With DFT-r2SCAN, we obtain for a-InGaZnO₄:O_i (charge -1, with O bonded to Ga at 1.84 Å, In at 2.11 Å, In at 2.12 Å) (remark: a learned potential made the glass; a lower form of another sort isn't counted) a net Bader charge of that oxygen atom of -1.29 e.